{"formula": "cubic Ni-Al compound NiAl", "sg": "Pm-3m", "case": "point defect Cr_Al, chemical potentials bounded by the elemental phases or spontaneous vacancy formation, competing compounds not considered", "xc": "PBEsol on r²SCAN geometries", "remark": "not checked against measurements", "heat of solution of bulk chromium at the Ni-rich limit [eV]": 0.60, "heat of solution of bulk chromium at the Al-rich limit [eV]": 1.72}
{"formula": "an extra Rh atom in amorphous Zr2Al2O7", "case": "charge +1, Fermi level at mid-gap, mean over cells' lowest sites", "xc": "HSE06 on r²SCAN geometries", "remark": "not checked against measurements; a learned potential made the glass", "solution energy relative to an isolated Rh atom [eV]": -2.96}
{"formula": "amorphous MgAl2O4", "case": "one N2 molecule, at one cell's lowest site, centred 2.23 Å from the nearest atom of the undisturbed glass, closest contact N to O 2.39 Å", "xc": "PBE0-D3(BJ) on r²SCAN+rVV10 geometries", "remark": "not checked against measurements; a learned potential made the glass; bonds of the glass change", "solution energy E_sol (gas-phase reference, negative = bound) [eV]": 1.90}
{"formula": "cubic HfN (hafnium nitride)", "sg": "Fm-3m", "case": "point defect Cl_i, lowest-energy site, kick-out configuration with Cl on the N site, Cl coordinated by 4 N and 6 Hf, host N displaced from lattice sites, Cl from HCl releasing H2", "xc": "PBEsol on rescaled r²SCAN geometries", "remark": "not checked against measurements; the small cell strains the interstitial, raising its energy", "E_sol (no ZPE) [eV]": 8.42, "solution energy including r2SCAN zero-point energy [eV]": 8.44}
{"formula": "GeS2 glass", "case": "one NH3 molecule, site of lowest insertion energy in one supercell, nearest atom of the unperturbed glass 2.14 Å from its center, tightest contact N–Ge 1.99 Å", "xc": "r²SCAN on r²SCAN+rVV10 geometries", "remark": "not checked against measurements; a learned potential made the glass; bonds of the glass change", "solution energy E_sol (gas-phase reference, negative = bound) [eV]": -0.70}
{"formula": "an extra Al atom in amorphous HfAl2O5", "case": "charge +3, Fermi level at mid-gap, mean over cells' lowest sites", "xc": "HSE06 on r²SCAN geometries", "remark": "not checked against measurements; a learned potential made the glass; the glass settled further in some cells", "solution energy relative to an isolated Al atom [eV]": -7.27}
{"formula": "ZrC", "sg": "Fm-3m", "case": "Pd on C's site, rich limits set by the pure elements or spontaneous vacancies, ignoring other compounds", "xc": "r2SCAN", "remark": "not checked against measurements", "heat of solution of bulk palladium at the Zr-rich limit [eV]": 2.31, "heat of solution of bulk palladium at the C-rich limit [eV]": 3.45}
{"formula": "hexagonal Ti2AlC (titanium aluminum carbide)", "sg": "P6_3/mmc", "case": "point defect Zr_Ti", "xc": "PBEsol on r²SCAN geometries", "remark": "not checked against measurements", "solution energy of Zr relative to bulk Zr and bulk Ti [eV]": 0.44}
{"formula": "hexagonal TaSi2 (tantalum silicide)", "sg": "P6_222", "case": "vanadium substitutional on silicon, chemical potentials bounded by the elemental phases or spontaneous vacancy formation, competing compounds not considered", "xc": "PBEsol on r²SCAN geometries", "remark": "not checked against measurements", "heat of solution of bulk vanadium at the Ta-rich limit [eV]": 0.68, "heat of solution of bulk vanadium at the Si-rich limit [eV]": 1.55}
{"formula": "tetragonal Ru-Al compound Ru2Al3", "sg": "I4/mmm", "case": "point defect Mn_Al, lowest-energy inequivalent site", "xc": "RPBE on r²SCAN geometries", "remark": "not checked against measurements", "solution energy of Mn relative to bulk Mn and bulk Al [eV]": 1.07}
{"formula": "tetragonal Ta4N3 (tantalum nitride)", "sg": "I4/mmm", "case": "point defect Ru_N, B1-derived structure with ordered vacancies, energetically preferred inequivalent site", "xc": "PBEsol on r²SCAN geometries", "remark": "not checked against measurements", "heat of solution of ruthenium (references: bulk Ru, N2) [eV]": 8.12}
{"formula": "cubic HfC (hafnium carbide)", "sg": "Fm-3m", "case": "point defect Os_i", "xc": "optB86b-vdW on r²SCAN geometries", "remark": "not checked against measurements", "dissolution energy of Os, referenced to bulk Os [eV]": 9.51}
{"formula": "cubic Mo3Si (molybdenum silicide)", "sg": "Pm-3n", "case": "point defect Co_Mo, chemical potentials bounded by the elemental phases or spontaneous vacancy formation, competing compounds not considered", "xc": "r2SCAN", "remark": "not checked against measurements", "heat of solution of bulk cobalt at the Mo-rich limit [eV]": 1.29, "heat of solution of bulk cobalt at the Si-rich limit [eV]": 0.85}
{"formula": "TiC", "sg": "Fm-3m", "case": "interstitial Rh", "xc": "RPBE on r²SCAN geometries", "remark": "not checked against measurements; it pushes an atom of C off its site", "dissolution energy of Rh, referenced to bulk Rh [eV]": 6.48}
{"formula": "cubic CoSi (cobalt silicide)", "sg": "P2_13", "case": "point defect I_i, preferred site: substitutional I_Si with a Si_Co antisite and an off-lattice Co, nearest neighbours of I: 6 Co, 7 Si, μ_I from I2(g)", "xc": "RPBE on rescaled r²SCAN geometries", "remark": "not checked against measurements; the small cell strains the interstitial, raising its energy", "E_sol (no ZPE) [eV]": 11.13, "solution energy including r2SCAN zero-point energy [eV]": 11.15}
{"formula": "orthorhombic IrSi (iridium silicide)", "sg": "Pnma", "case": "point defect Ru_Ir", "xc": "optB86b-vdW on r²SCAN geometries", "remark": "not checked against measurements", "solution energy of Ru relative to bulk Ru and bulk Ir [eV]": 0.37}